Task: estimate the DFT-PBEsol result for Ni3Ir (Pm-3m).
Answer: density of electronic states g(E) within roughly 0.4 eV on either side of the Fermi level 1.819 states/eV per atom

Task: estimate the DFT-PBE result for a sheet of FeI2 (under +0.5% of biaxial strain in its plane) (remark: not the ground state).
Answer: density of electronic states g(E) within roughly 0.4 eV on either side of the Fermi level 0.943 states/eV per atom, degree of spin polarisation around E_F -91.15 % and largest atomic spin magnetic moment 3.402 μB

Q: What does DFT-PBE give for NaBi (P4/mmm)?
A: The density of electronic states g(E) within roughly 0.4 eV on either side of the Fermi level is 0.393 states/eV per atom.

Q: What does DFT-r2SCAN give for Zr2AlP (Pmn21)?
A: The density of electronic states g(E) within roughly 0.4 eV on either side of the Fermi level is 0.339 states/eV per atom.

Q: What does DFT-PBEsol give for a neutral Ge-on-Si antisite in WGeSi (Cmcm) (36-atom cell)?
A: The density of electronic states g(E) within roughly 0.4 eV on either side of the Fermi level is 0.202 states/eV per atom.

Task: estimate the GFN1-xTB (tight binding) result for an As-on-Se substitution (next to 3 W) in NbWSe4 (P-6m2) (on 1 of 16 sublattice sites).
Answer: density of electronic states g(E) within roughly 0.4 eV on either side of the Fermi level 0.740 states/eV per atom

Task: estimate the WC result for RuNiAl2 (P4/mmm).
Answer: density of electronic states g(E) within roughly 0.4 eV on either side of the Fermi level 0.365 states/eV per atom

Q: What does optB86b-vdW give for Cl substituting for N (next to 6 Ti) in Ti3CrN4 (Pm-3m) (25% Cl)?
A: The density of electronic states g(E) within roughly 0.4 eV on either side of the Fermi level is 0.549 states/eV per atom, the degree of spin polarisation around E_F is 6.82 %, the net spin magnetisation per cell is 2.935 μB and the largest atomic spin magnetic moment is 2.684 μB.

Task: estimate the DFT-PBEsol result for Pd (remark: doubtful).
Answer: density of electronic states g(E) within roughly 0.4 eV on either side of the Fermi level 1.578 states/eV per atom

Q: What does DFT-PBEsol give for ordered Sr0.25Ca0.75Pb3 (Im-3m) (remark: doubtful)?
A: The density of electronic states g(E) within roughly 0.4 eV on either side of the Fermi level is 0.459 states/eV per atom.

Q: What does GFN1-xTB (tight binding) give for a neutral vacant C site (site 1 of 2) in Ge2SiC (Cm) (32 atoms/cell)?
A: The density of electronic states g(E) within roughly 0.4 eV on either side of the Fermi level is 0.261 states/eV per atom.

Q: What does AM05 give for Ti3SeS2 (P-6m2)?
A: The density of electronic states g(E) within roughly 0.4 eV on either side of the Fermi level is 0.323 states/eV per atom.

Task: estimate the r2SCAN+D3(BJ) result for Ga substituting for Sn in NbSnS4 (P-3m1) (1 in 4).
Answer: density of electronic states g(E) within roughly 0.4 eV on either side of the Fermi level 0.438 states/eV per atom

Task: estimate the DFT (LDA) result for a neutral Mo-on-W antisite (site 2 of 2) in W2MoN3 (Amm2) (30-atom cell).
Answer: density of electronic states g(E) within roughly 0.4 eV on either side of the Fermi level 0.537 states/eV per atom

Task: estimate the DFT (LDA) result for a neutral vacant S site (site 7 of 7) in ordered NbWS3.5Se0.5 (Pm) (24 atoms/cell) (remark: doubtful).
Answer: density of electronic states g(E) within roughly 0.4 eV on either side of the Fermi level 0.489 states/eV per atom

Task: estimate the MS2 result for WAu (Pm-3m).
Answer: density of electronic states g(E) within roughly 0.4 eV on either side of the Fermi level 1.108 states/eV per atom

Q: What does revTPSS give for TaWSe2Te2 (P3m1)?
A: The density of electronic states g(E) within roughly 0.4 eV on either side of the Fermi level is 0.424 states/eV per atom.

Q: What does DFT-PBE give for a Zn-on-Ga substitution (site 2 of 2) in BaGa2 (P4/nmm) (on 1 of 16 sublattice sites)?
A: The density of electronic states g(E) within roughly 0.4 eV on either side of the Fermi level is 0.322 states/eV per atom.

Q: What does DFT-r2SCAN give for a neutral Cu-on-Sb antisite defect in famatinite-type Cu3SbSe4 (32 atoms/cell)?
A: The density of electronic states g(E) within roughly 0.4 eV on either side of the Fermi level is 0.481 states/eV per atom.

Task: estimate the DFT-PBEsol result for substitutional Mo in bcc Fe (Im-3m) (on 1 of 32 sublattice sites) (remark: doubtful).
Answer: density of electronic states g(E) within roughly 0.4 eV on either side of the Fermi level 0.866 states/eV per atom, degree of spin polarisation around E_F 27.43 %, net spin magnetisation per cell 65.53 μB and largest atomic spin magnetic moment 2.328 μB

Task: estimate the DFT-PBE result for the (010) surface of MnP-type CoAs (3.5 Å thick).
Answer: density of electronic states g(E) within roughly 0.4 eV on either side of the Fermi level 0.754 states/eV per atom, degree of spin polarisation around E_F -4.82 % and largest atomic spin magnetic moment 0.110 μB

Q: What does r2SCAN+rVV10 give for P substituting for Te in Ti2CTe2 (I4/mmm) (1 in 10)?
A: The density of electronic states g(E) within roughly 0.4 eV on either side of the Fermi level is 0.526 states/eV per atom.

Q: What does DFT-PBE give for corundum-type Ti2O3 (R-3c) (remark: doubtful)?
A: The density of electronic states g(E) within roughly 0.4 eV on either side of the Fermi level is 0.472 states/eV per atom.

Task: estimate the PBE+D3(BJ) result for TaW2ZrSe5S3 (Pm).
Answer: density of electronic states g(E) within roughly 0.4 eV on either side of the Fermi level 0.513 states/eV per atom and mixing energy relative to TaW2ZrS8 and TaW2ZrSe8 in the Pmm2 structure 5.285 meV atom⁻¹